* hydroxylated α-cristobalite SiO2(101) (single silanols, 4.9 OH/nm²), reaction O-H* + ZrBr4 → O-ZrBr3* + HBr (first ligand exchange), slab area 1.63 nm² per cell: transition-state theory on rev-vdW-DF2//r2SCAN+rVV10 (remark: r2SCAN+rVV10 missed its lab check on barriers) log10 of the rate constant of crossing the barrier in s⁻¹ (from the adsorbed state, 300 °C) 7.7, log10 of the rate constant of crossing the barrier in s⁻¹ (from the adsorbed state, 400 °C) 8.4
* NiAl in Pm-3m, dissolved Ir, rich limits set by the pure elements or spontaneous vacancies, ignoring other compounds: PBEsol on r2SCAN geometries (remark: the same calculation in r2SCAN missed its lab check) equilibrium activation energy of diffusion by Ni vacancies, from its most stable site (Ni-rich) 4.42 eV, equilibrium activation energy of diffusion by Ni vacancies, from its most stable site (Al-rich) 3.30 eV